Simulation summary

* amorphous InGaZnO4 of low density (5.53 g/cm³), Zn atom (with a share of the trapped electrons; neighbours O at 1.93 and 1.97 Å; nearest metal Ga at 2.34 Å; 1.66 Å from the defect) at an O vacancy (charge 0; the missing O was bonded to 2 Ga and 3 Zn; nearest metals Zn at 1.7 Å, Ga at 1.7 Å, Ga at 2.3 Å, Zn at 2.4 Å and Zn at 2.5 Å): r2SCAN ΔSCF (remark: not checked against measurements; a learned potential made the glass) Zn 2p XPS binding energy shift vs. the mean over Zn atoms in the defect-free film 0.57 eV